First-principles data

r2SCAN gives Co₂Pd in P-3m1 a NN Co–Co separation of 2.41 Å and a NN Pd–Pd separation of 2.61 Å. r2SCAN gives Ba₂TaOS₃ in Immm a NN Ta–O separation of 2.02 Å, a NN Ta–S separation of 2.45 Å and a NN Ba–S separation of 3.12 Å. r2SCAN+rVV10 predicts that Cs₂TeBr in Cmcm has a NN Te–Te separation of 3.04 Å and a NN Cs–Br separation of 3.50 Å. r2SCAN predicts that LaAgHg in P-6m2 has a NN Ag–Hg separation of 2.84 Å and a NN La–Ag separation of 3.37 Å.